Crystal & Symmetry & Method & ε$_{1}$ at 633 nm & ε$_{2}$ at 633 nm \\
\hline
Au$_{5}$Mg$_{4}$Pd & C2/m, #12 & DFT-r2SCAN & -19 & 12 \\
AlAu$_{2}$CdLi$_{4}$ & P-4m2, #115 & DFT-r2SCAN & -17 & 5.0 \\
Au$_{4}$Ba$_{2}$GeSb$_{3}$ & P-4m2, #115 & r2SCAN+rVV10 & 2.9 & 15 \\
Al$_{2}$NbPt$_{8}$ & C2/m, #12 & DFT-r2SCAN & 8.8 & 33 \\
Ba$_{2}$GePt$_{3}$Sn$_{4}$ & P-4m2, #115 & DFT-r2SCAN & -5.2 & 16 \\
ErPPd & Pnma, #62 & DFT-r2SCAN & 16 & 15 \\
O$_{6}$PaRb$_{2}$W & Fm-3m, #225 & DFT-r2SCAN & 2.3 & 1.0 \\
CPdTi$_{3}$ & Cmcm, #63 & DFT-r2SCAN & -3.4 & 20 \\
BiLa$_{4}$Sb$_{2}$Se & P2/m, #10 & r2SCAN+rVV10 & 9.6 & 8.7 \\
AsRuTa & Pnma, #62 & DFT-r2SCAN & 8.8 & 28 \\
HfPtSc & Pnma, #62 & DFT-r2SCAN & 4.2 & 17 \\
VCrMn & P4mm & DFT-r2SCAN & 4.6 & 22 \\